DFT results

amorphous HfO₂ with 6.7×10¹⁴ OH/cm², reaction O-[C5H13O2Si]* + Hf(NEtMe)4 → O-Hf(NEtMe)3* + [C5H13O2Si]NEtMe* (Hf(NEtMe)4 = tetrakis(ethylmethylamido)hafnium) at a full inhibitor layer of trimethoxy(propyl)silane (bound by Si(nPr)(OMe)3 + H* → SiC5H13O2* + CH4O; 2.5 per nm²), less one molecule per cell,, 1.19 nm² periodic slab, gas held at 10 Pa; transition-state theory on r2SCAN+rVV10 (remark: not checked against measurements; an unconfirmed saddle; crowded by its periodic images; one patch of a glass that a learned potential made; with estimated vibrations); log10(ν / s⁻¹) of the reaction out of the adsorbed state at 250 °C 10.1; log10 of the rate constant from the adsorbed state in s⁻¹ at 250 °C -6.9
alpha-quartz SiO2 (P3221), F on O's site next to a vacancy of Si, in its lowest form at each charge; r²SCAN (remark: depends on the cell's size; not checked against measurements); relaxation volume of the defect with charge -1, electron chemical potential at the VBM -1.0 Å³; relaxation volume (charge state -1, electron reservoir at the CBM) -15.9 Å³; strain derivative of the defect formation energy, dE_f/dε, for biaxial tension in the (001) plane, q = -1, E_F at the VBM -75 meV/%; rate of change of the formation energy with uniaxial-stress tensile strain along [100], q = -1, Fermi energy at the valence band edge, lowest value over orientations -46 meV/%; max. dE_f/dε over orientations (uniaxial stress ∥ [100], tensile ε > 0, q = -1, E_F = E_VBM) -9 meV/%
an adatom of K on free-standing monolayer 2H-MoSe2; r2SCAN+rVV10 (remark: a further charge may be stable); stable charge state at midgap Fermi level 1 e
the reaction CH3N* → CH2N* + H* on Ru(0001); rev-vdW-DF2; length of the breaking C-H bond in the transition state 1.55 Å; imaginary frequency of the transition state (magnitude, rigid slab) 858 cm-1; net QTAIM charge on the adsorbate in the transition state -0.59 e; ΔZPE‡ (forward) -0.15 eV
substrate-free Hf₀.₅Zr₀.₅O₂ film 5 cation layers thick, cut parallel to the (101) plane of the tetragonal P42/nmc crystal, hkl relative to a 3.6 Å × 3.6 Å × 5.2 Å cell, alternating Hf and Zr cation planes, each surface covered with 4 H₂O per 45 Å² cell; r2SCAN+rVV10 (remark: this method missed its lab check; it may have no barrier to the lower form; only metastable); surface formation energy (mean of both faces, relative to the crystal and free H2O at 0 K) -0.29 J/m2; ΔE per adsorbed H₂O with respect to the clean film (negative when adsorption is favored) -1.264 eV
bond scission step BHN(C(CH₃)(NCH(CH₃)₂))(CH(CH₃)₂)(a) → BN(C(CH₃)(NCH(CH₃)₂))(CH(CH₃)₂)(a) + H(a) on the Cu(111) facet; optB88-vdW//rev-vdW-DF2 (remark: the same calculation in rev-vdW-DF2 missed its lab check); E_a from the adsorbed reactant 0.38 eV
pseudomorphic Mo on single-layer WS₂; r2SCAN+rVV10; minimum principal in-plane strain of the film relative to its bulk bcc (110) plane (tension positive) 0.9 %; higher principal in-plane strain of the film from lattice mismatch, relative to its own bcc (110) (tensile > 0) 23.5 %; pseudomorphic biaxial strain against an fcc (111) layer at unchanged atomic volume (positive if stretched) 13.2 %
single O-for-Ir substitution 2.3 Å under the mixed Al–Ir termination of IrAl(110), O displaced from the lattice site after relaxation; rev-vdW-DF2 (remark: metastable, as the impurity lies over 1 eV lower away from the site); h_O above the clean-surface top atomic plane -2.24 Å; O off-centering distance 1.16 Å; d_min(O–Al) 2.02 Å; d_min(O–Ir) 2.14 Å; Bader charge of the oxygen atom -1.55 e; largest atomic displacement in the host lattice 0.28 Å
aqueous-phase oxidation of the Ge-H bond in the GeH(GeH₃)₂-H cluster model of Ge by the HO₂⁻ anion, single-step oxidation in 1 M etchant, 6 extra water molecules treated explicitly; ωB97M-V/SMD//B3LYP-D4 (remark: this method missed its lab check; probably too high, as this functional overestimates saddles with a long O-O bond); electronic energy of the transition state relative to the separated reactants (Ge-O forms, H-O forms, Ge-H breaks and O-O breaks) 88.4 kJ/mol
amorphous mixed oxide of indium, gallium and zinc in the atomic proportions 1:1:4, Ga atom (bonded to 5 O; 3.99 Å from the defect) at an O vacancy holding two H (charge 0; as two H on metals; the missing O was bonded to 1 Ga and 2 Zn; nearest metals Zn at 1.8 Å, Zn at 1.9 Å, Ga at 2.4 Å, Zn at 3.3 Å and Ga at 3.3 Å); r²SCAN (remark: such values missed their lab check; a learned potential made the glass); ⁷¹Ga quadrupolar coupling constant C_Q -11.7 MHz; asymmetry parameter η of the electric field gradient tensor 0.09
fluorinated beta-Ga₂O₃(010), 11.6 F/nm², reaction Ga* + 3 F* + 3 CH3SH(g) → Ga vacancy + Ga(SCH3)3(g) + 3 HF(g) at a top Ga atom (originally bonded to 3 F and 2 O), 1.37 nm² surface cell; rev-vdW-DF2//r2SCAN+rVV10 (remark: r2SCAN+rVV10 missed its lab check on which materials etch; the surface is metastable, as it has a lower form); overall reaction energy per atom removed 3.47 eV
amorphous In-Zn oxide (In:Zn = 1:1), In atom (neighbours O at 2.14, 2.17, 2.19, 2.19, 2.20 and 2.32 Å; nearest metal Zn at 3.10 Å; 4.38 Å from the defect) at interstitial H (charge 0; as H on metal; nearest metals Zn at 1.7 Å, Zn at 1.9 Å, Zn at 2.5 Å, Zn at 3.1 Å and Zn at 3.1 Å); HSE06 on r2SCAN geometries (remark: a learned potential made the glass; the structure isn't a minimum in HSE06; this method's Ga and In couplings were 30 to 70% too small in two measured radicals; the isotropic part lacks core polarization; this form is never the stable one in HSE06); isotropic ¹¹⁵In HFCC -22.6 MHz; ¹¹⁵In HFCC (smallest-magnitude principal component) -20.7 MHz; intermediate-magnitude principal value of the ¹¹⁵In hyperfine tensor -23.3 MHz; ¹¹⁵In hyperfine coupling tensor principal component (largest in magnitude) -23.7 MHz